Calculated properties

Crystal	Symmetry	Case	Functional	Remark	Result
rutile TiO2	P42/mnm, #136	Au_Ti center, N↑ − N↓ equivalent to 0 μB at q = -1 and 1 μB at q = -2	r2SCAN + one-dimensional multiphonon theory with HSE06 coupling	depends on the cell's size; a lower state was found; such values missed their lab check badly, and real capture can be far faster	direct multiphonon electron capture cross-section at room temperature, charge state -1 8.2e-15 cm²
amorphous In-Ga-Zn oxide (In:Ga:Zn = 1:1:2)	-	O atom (bonded to 4 Zn; 3.84 Å from the defect) at an O vacancy with one H 2.1 Å away (charge -1; as H on metal; the missing O was bonded to 1 Ga and 3 Zn; the metals nearest to the vacant site are Ga at 1.5 Å, Zn at 1.7 Å, Zn at 1.8 Å, Zn at 2.0 Å and Zn at 3.3 Å)	HSE06 on r2SCAN geometries	such values missed their lab check; a learned potential made the glass; it may ionize in a larger cell; metals trap two of the electrons, and in HSE06 such forms are almost never as stable as charge +1	¹⁷O NMR quadrupolar coupling parameter C_Q 2.76 MHz
a 5-atom Mg cluster on β-Si3N4(10-10) with 4.5 NH2 and 4.5 NH per nm²	-	lowest form found, unreacted with the surface	rev-vdW-DF2	the same calculation in r2SCAN+rVV10 missed its lab check; may include a change of the surface itself	binding energy of one atom to the rest of the adsorbed cluster, relative to an isolated adatom (positive if bound) 0.37 eV
dimerized Si(100) (2×1) with a monolayer of H, one on each dimer atom	-	C atom (in C8H18N2Ni; bonded to 3 H and C; C-C 1.50 Å) of the adsorbed product of the step Si-H* + Ni(iPr-amd)2 → Si-Ni(iPr-amd)* + HiPr-amd (iPr-amd = N,N'-diisopropylacetamidinato), at a coverage of 0.85/nm²	PBEsol ΔSCF on r2SCAN+rVV10 geometries	its lab check passed, but had no case like this; the product may have lower forms	C 1s binding energy (referenced to the vacuum level of the adsorbate-free surface, calibrated to one measured line) 290.44 eV
chlorine interstitial (Cl_i) in a-In-Ga-Zn-O with In:Ga:Zn = 10:1:1	-	-	HSE06 (relaxed in HSE06)	a learned potential made the glass; not checked against measurements; a lower hop is often missed; one hop doesn't show how mobile it is	standard deviation across sites of the lowest single-hop activation energy of Cl, charge -1 0.63 eV
In-Ga-Zn oxide (amorphous, 1:2:1 metal atomic ratio)	-	O atom (neighbours Ga at 2.00 Å (which has 6 O), Zn at 2.02 Å (4 O), In at 2.19 Å (6 O), In at 2.19 Å (5 O)), defect-free, melt-quenched sample 8	r2SCAN ΔSCF	not checked against measurements; a learned potential made the glass	core-electron binding energy shift ΔCEBE of O 1s from the O mean in the defect-free film -0.24 eV
Ru(0001) covered by a quarter monolayer of hcp-hollow O in a (2×2) structure	-	band of the antisymmetric Ru-O stretch of O bonded to three Ru and Si (one mode per cell) at the reacting site after the step SiMe3(NMe2) → SiMe3* + NMe2*, in-plane cell area of 1.0 nm²	r2SCAN+rVV10	not checked against measurements; the product may have lower forms	surface-normal component of the infrared intensity per cell 0.0 km/mol
Ir	Fm-3m, #225	triangular 10-atom Ir island on the (111) surface, 6×6 cell, unreconstructed, 1 ML high in bulk stacking, all edges B steps (triangular microfacets)	GGA-PBEsol	-	energy gain upon relaxation 1.70 eV; average nearest-neighbor distance within the island 2.604 Å; avg. height w.r.t. the clean terrace level 2.13 Å
NbN	P-6m2, #187	vacancy-mediated bismuth diffusion, on the Nb sublattice, in a pair with one Nb vacancy	r²SCAN	not checked against measurements	Eb(solute–vacancy), with Eb > 0 for attraction 0.62 eV
gaseous PtF6	-	name: platinum hexafluoride	G0W0@ωB97X-D3(BJ)//ωB97X-D3(BJ)	not checked against measurements	negative of the energy of occupied level 19 relative to vacuum, counted from the highest, degenerate levels grouped 38.0 eV; negative of the energy of occupied level 20 relative to vacuum, counted from the highest, degenerate levels grouped 38.6 eV
CH3-functionalized amorphous SiO2 (4.1 Si-CH3 per nm²)	-	one impact of a neutral 25 eV Ar atom, normal incidence, aimed at a point 0.1 Å from the middle of the widest gap between the top atoms, trajectory passing 1.83 Å from an O atom 1.7 Å below the top and 1.53 Å from an O atom 2.5 Å below the top, slab at 0 K, at peak force on the projectile	RPBE on r2SCAN geometries	not checked against measurements; one trajectory, not a mean; a learned potential made the glass	P.E. w.r.t. the resting slab and a non-interacting projectile 12.57 eV
wurtzite ZnO with 25% Be on the cation sublattice	-	ε = +2% (biaxial), (0001) film, Zn36Be12O48 SQS supercell, collective wurtzite-to-wurtzite inversion via the layered-hexagonal geometry	r²SCAN	not checked against measurements	barrier height for polarization switching 175.8 meV per formula unit; energy difference between the reversed and initial states at fixed dopant positions -2.8 meV per formula unit; half the switched polarization along c 84.3 μC cm⁻²